First-principles data

homogeneous gas reaction in which ScBr3 and SiCl(CH3)3 swap ligands to yield ScBr2Cl and SiBr(CH3)3 / ωB97X-D3(BJ) / Sc-Br distance (reacting bond in the first reactant): 2.41 Å / Sc-Br Mayer bond order (reacting bond in the first reactant): 1.12 / Hirshfeld charge on the Sc in the first reactant: 0.59 e / Si-Cl distance (reacting bond in the second reactant): 2.08 Å / Si-Cl Mayer bond order (reacting bond in the second reactant): 1.09 / Hirshfeld charge on the Si in the second reactant: 0.39 e